1. ScSnNbO6 (space group No. 102), valence-band holes: HSE06 with spin–orbit coupling Seebeck coefficient α for a doping density of 1e+18/cm³ at 600 K 658 μV/K, Seebeck coefficient α for a doping density of 1e+19/cm³ at 600 K 460 μV/K, Seebeck coefficient α for a doping density of 1e+20/cm³ at 600 K 265 μV/K, Seebeck coefficient α for a doping density of 1e+21/cm³ at 600 K 97 μV/K